isolated Mo adatom on Cu(111) covered with 0.25 ML of I; RPBE (remark: not checked against measurements; the adatom is metastable, as it's lower once it enters or rearranges the surface; it may sink or react before it hops; the added element's arrangement is assumed); surface migration energy by the hopping mechanism, easiest direction: 0.332 eV
single Si adatom on 4H-SiC(0001), with one H on each top Si atom; PBEsol (remark: the same calculation in r2SCAN+rVV10 missed its lab check on barriers; the adatom is metastable, as it's lower once it enters or rearranges the surface; it has partly or wholly broken a bond of the surface); surface migration energy by the hopping mechanism, easiest direction: 0.847 eV
isolated Ir atom on a single WSe2 layer; rev-vdW-DF2 (remark: the same calculation in r2SCAN+rVV10 missed its lab check on barriers); surface migration energy by the hopping mechanism, easiest direction: 1.118 eV
a single Ta adatom on bare CoSi2(111), ending in a Si-Co-Si trilayer; r2SCAN+rVV10 (remark: this method missed its lab check on barriers); surface migration energy by the hopping mechanism, easiest direction: 2.549 eV
single Sb atom adsorbed on Au(100); RPBE (remark: the same calculation in r2SCAN+rVV10 missed its lab check on barriers); surface migration energy by the hopping mechanism, easiest direction: 0.853 eV
single Ag atom adsorbed on Al(100); RPBE (remark: the same calculation in r2SCAN+rVV10 missed its lab check on barriers); surface migration energy by the hopping mechanism, easiest direction: 0.490 eV; E_exch, barrier for swapping with a top-layer atom: 0.477 eV
a single Mn adatom on Pd(111); PBEsol (remark: the same calculation in r2SCAN+rVV10 missed its lab check on barriers); surface migration energy by the hopping mechanism, easiest direction: 0.102 eV
isolated H adatom on the bare InP(110) surface; r2SCAN+rVV10 (remark: this method missed its lab check on barriers); surface migration energy by the hopping mechanism, easiest direction: 1.313 eV; adatom migration barrier for hopping in the second most favorable direction: 1.467 eV
single Rh atom adsorbed on Mg(0001); r2SCAN+rVV10 (remark: this method missed its lab check on barriers); surface migration energy by the hopping mechanism, easiest direction: 0.198 eV